Calculated properties

RPBE//rev-vdW-DF2 run on the reaction SiF4* → SiF3* + F* on Mo(111) (remark: DFT didn't follow the whole path; the reactant is unbound in this method, so this means little) finished: activation barrier from the adsorbed reactant = 0.20 eV
r2SCAN+rVV10//rev-vdW-DF2 run on Mo(CO)3(a) → Mo(CO)2(a) + CO(a) at the Si-terminated Mo3Si(110) surface (remark: the same calculation in rev-vdW-DF2 missed its lab check; an earlier saddle may be higher) finished: activation barrier from the adsorbed reactant = 0.54 eV